Calculated properties

## magnesium metastannate, slab model of the (0001) surface, film thickness ~10 Å
revPBE+D3 results
electron affinity: 2.9 eV

## scheelite zirconium orthogermanate, (001) slab, 13.2 Å thick
GGA-PBE results
electron affinity: 3.6 eV

## Hg$_3$SeTe$_2$ [P3m1, trigonal], (11-20) slab, 6.8 Å thick
HSE06 results
electron affinity: 4.1 eV

## 2H-WTe2 [P63/mmc], sheet, 3 layers
revTPSS results
electron affinity: 3.8 eV

## AlB$_2$N$_3$ [I-4m2, tetragonal], (100) slab, 4.1 Å thick
GGA-PBEsol results
electron affinity: 5.3 eV

## ScNbP2Br2 [Pm], sheet, 2 layers
HSE03 results
remark: doubtful
electron affinity: 4.6 eV

## NaSbSeTe [R3m], (11-20) surface, 10.6 Å film
LDA results
electron affinity: 4.1 eV

## ordered W$_{0.5}$Mo$_{0.5}$O$_3$ [Pm, monoclinic], freestanding sheet, number of layers: 1
GGA-PBE results
remark: doubtful
electron affinity: 7.1 eV

## In2GaP2As [Imm2], (010) surface, 18.4 Å film
GGA-PBEsol results
electron affinity: 4.2 eV

## Bi2Sb2SeTeS4, two-dimensional (2D) nanosheet
PBE0@PBE results
remark: doubtful
electron affinity: 4.3 eV

## Na$_2$PS$_3$ [C2/m, monoclinic], (110) slab, 16.7 Å thick
LAK results
electron affinity: 1.9 eV

## AlIn$_2$P$_2$As [P3m1, trigonal], (11-20) slab, 6.1 Å thick
SCAN results
electron affinity: 4.7 eV